{"compound": "formation of cyclo[CH₂CHCHCHCHCHCHCH]* and H* from cyclo[CH₂CHCHCH₂CHCHCHCH]* on the Cu(111) facet", "method": "RPBE//rev-vdW-DF2", "E_TS relative to the gas-phase reactant [eV]": 1.68}
{"compound": "loss of one I atom from adsorbed AlHI₂ to the Al/Ir-terminated IrAl(110) surface, leaving AlHI* and I*", "method": "optB88-vdW//rev-vdW-DF2", "remark": "the same calculation in rev-vdW-DF2 missed its lab check; the barrier may be too low, as DFT didn't follow the whole path", "E_TS relative to the gas-phase reactant [eV]": -2.94}
{"compound": "dissociation of adsorbed Zn(C₂H₅)(acac) into adsorbed Zn(C₂H₅) and adsorbed acetylacetonate on the (111) surface of Rh", "system": "acac: acetylacetonate", "method": "RPBE//rev-vdW-DF2", "E_TS relative to the gas-phase reactant [eV]": 0.17}
{"compound": "reaction Ru(PhEt)(chd)* → Ru(chd)* + PhEt* on Ru(0001) precovered with 5.0 O per nm²", "system": "1.59 nm² cell, PhEt: ethylbenzene, chd: 1,3-cyclohexadiene", "method": "RPBE//rev-vdW-DF2", "remark": "any barrier to entering the layer is left out; DFT didn't follow the whole path; the saddle is mainly another motion than the bond's breaking", "E_TS relative to the gas-phase reactant [eV]": 2.03}
{"compound": "MoOCl₄* → MoCl₄* + O* on Mo(110) precovered with 7.1 CH₃/nm²", "system": "periodic surface cell of 1.12 square nanometres", "method": "optB88-vdW//rev-vdW-DF2", "remark": "the same calculation in rev-vdW-DF2 missed its lab check on clean surfaces' barriers; the barrier may be too high, as the path starts above the reactants' lowest state; the layer rearranges into a higher form than its reference, and a lower one may exist", "E_TS relative to the gas-phase reactant [eV]": -2.14, "transition-state destabilization relative to the clean surface, both energies referenced to the gas (positive = less stable) [eV]": 3.72}
{"compound": "cleavage of SiH₃N(CH₃)₂* into N(CH₃)₂* and SiH₃* on IrSi(011) terminated by Si (axis convention b < a < c)", "method": "r²SCAN+rVV10//rev-vdW-DF2", "remark": "the same calculation in rev-vdW-DF2 missed its lab check; it probably has a faster way to split; only an estimate, as no saddle converged", "E_TS relative to the gas-phase reactant [eV]": -1.55}
{"compound": "Al–I bond scission in Al(Me-amd)I2* yielding Al(Me-amd)I* + I* on the Al/Co termination of CoAl(110)", "system": "Me-amd: N,N'-dimethylacetamidinate", "method": "RPBE//rev-vdW-DF2", "E_TS relative to the gas-phase reactant [eV]": -1.60}
{"compound": "N₂O* dissociation to NO* + N* at the (111) surface of iridium", "method": "RPBE//rev-vdW-DF2", "E_TS relative to the gas-phase reactant [eV]": 0.59}
{"compound": "reaction AlCpI2* → AlCpI* + I* on Al-terminated θ-CuAl2(001)", "method": "RPBE//rev-vdW-DF2", "E_TS relative to the gas-phase reactant [eV]": -0.88}
{"compound": "the reaction Si3H8* → SiH3SiHSiH3* + H* on Ni-terminated δ-Ni2Si(100) (axes b < a < c)", "method": "rev-vdW-DF2", "remark": "this method missed its lab check; the barrier may be too low, as DFT didn't follow the whole path; it probably has a faster way to split", "E_TS relative to the gas-phase reactant [eV]": -3.01}
{"compound": "the reaction SiH3I* → SiH3* + I* on Si-terminated PtSi(011) (axes b < a < c)", "method": "RPBE//rev-vdW-DF2", "E_TS relative to the gas-phase reactant [eV]": 0.45}
{"compound": "the reaction SiCl3CH3* → CH3* + SiCl3* on Ni/Si-terminated NiSi(111)", "method": "RPBE//rev-vdW-DF2", "remark": "only an estimate, as no saddle converged", "E_TS relative to the gas-phase reactant [eV]": 1.74}
{"compound": "reaction TiCpCl3* → TiCl3* + (Cp)* on Si-terminated C54-TiSi2(111) precovered with 8.8 Cl per nm²", "system": "periodic surface cell of 1.36 square nanometres", "method": "optB88-vdW//rev-vdW-DF2", "remark": "the same calculation in rev-vdW-DF2 missed its lab check on clean surfaces' barriers; the surface itself rearranges; counts from the reactant's rearranged layer; the top may be too high, as its layer is in a higher form than the reactant's; the search may have missed a lower arrangement of the layer; may include a further rebuilding of the surface; a lower path may have been missed; only an estimate, as no saddle converged", "E_TS relative to the gas-phase reactant [eV]": 3.11}
{"compound": "MoCl₅* dissociation into MoCl₄* and Cl* on Si-terminated Mo₃Si(110) with 5.2 preadsorbed I atoms per nm²", "system": "periodic surface cell of 1.35 square nanometres", "method": "RPBE//rev-vdW-DF2", "remark": "any barrier to entering the layer is left out", "E_TS relative to the gas-phase reactant [eV]": 0.06}
{"compound": "the reaction Ni(PF3)4* → Ni(PF3)3* + PF3* on Al/Ni-terminated NiAl(110) precovered with 4.9 Al(CH3) per nm²", "system": "1.64 nm² cell", "method": "rev-vdW-DF2", "remark": "this method missed its lab check on clean surfaces' barriers; any barrier to entering the layer is left out; only an estimate, as no saddle converged", "E_TS relative to the gas-phase reactant [eV]": 0.12}
{"compound": "the reaction Al(CH3CH(CH2)CH3)2I* → Al(CH3CH(CH2)CH3)I* + CH3CH(CH2)CH3* on Al/Sc-terminated Al3Sc(111)", "method": "r²SCAN+rVV10//rev-vdW-DF2", "remark": "the same calculation in rev-vdW-DF2 missed its lab check", "E_TS relative to the gas-phase reactant [eV]": -1.39}
{"compound": "reaction Co(iPr-amd)2* → Co(CH3CH(CH2)NC(CH3)NCH(CH3)CH3)(iPr-amd)* + H* on Co/Si-terminated CoSi(100)", "system": "iPr-amd: N,N'-diisopropylacetamidinate", "method": "rev-vdW-DF2", "remark": "this method missed its lab check; the barrier may be too low, as DFT didn't follow the whole path", "E_TS relative to the gas-phase reactant [eV]": -3.83}
{"compound": "reaction Al(CH3CH(CH2)CH3)2(CH3O)* → Al(CH3CH(CH2)CH3)2* + CH3O* on Al-terminated Al3Ta(110)", "method": "r²SCAN+rVV10//rev-vdW-DF2", "remark": "the same calculation in rev-vdW-DF2 missed its lab check", "E_TS relative to the gas-phase reactant [eV]": -1.66}
{"compound": "splitting of Si₂H₆(ads) into 2 SiH₃(ads) fragments over Si-terminated tetragonal WSi₂ (112)", "method": "RPBE//rev-vdW-DF2", "E_TS relative to the gas-phase reactant [eV]": 0.94}
{"compound": "SiH₂(CH₃)₂* dissociation into SiH₂CH₃* and CH₃* on Co(0001)", "method": "RPBE//rev-vdW-DF2", "remark": "the path may rise further; it probably has a faster way to split; only an estimate, as no saddle converged; further bonds break past the saddle", "E_TS relative to the gas-phase reactant [eV]": 0.47}